Calculated properties

[r2SCAN] RbBiO3 (space group R-3), spin-paired calculation: enthalpy of formation = -1.26 eV/atom
[r²SCAN+rVV10] Bi2AcO4Cl (space group P4/mmm): enthalpy of formation = -2.20 eV/atom
[r²SCAN+rVV10] MgPd4P2 (space group Cmmm): enthalpy of formation = -0.58 eV/atom
[r²SCAN+rVV10] Li4CrSe2Br3 (space group P-3m1): enthalpy of formation = -1.48 eV/atom